Calculated properties

* BaSrMn2O6 [P63/mmc], double counting: following, bands: pbesol, kelvin: 600, wavelength: 633: PBEsol+DMFT at 600 K with no U on the anions gap of the paramagnet in DMFT's optics 1.3 eV, reflectance at 633 nm by DMFT 26 %, absorption coefficient at 633 nm by DMFT 8.1 per μm, photon energy at which an insulator's absorption reaches 5 per μm by DMFT 1.7 eV, solar absorptance of a 200 nm film by DMFT 52 %